We ran DFT-PBE on CaFCl (P6_3/mmc, no. 194) (+0.75% uniaxial strain along [1-100]) and found that its strain averaged over the two transverse directions is -0.302 %.
We ran DFT-PBEsol on VW (I41/amd) (-4.5% biaxial strain in the (001) plane) and found that its volume per atom is 14 Å³/atom.
When Ti2CrPt (Fm-3m) is calculated with DFT-PBEsol (remark: doubtful), the mean density of states in a window of roughly ±0.2 eV centred on EF is 0.314 states/eV per atom.
We ran PET-OMAD-S (machine-learned potential) on In7P5As2 (C2) (C2 order with 48% unlike pairs) and found that its lowest q = 0 optical phonon frequency ν_opt (minus sign if imaginary) is 59.37 cm^-1.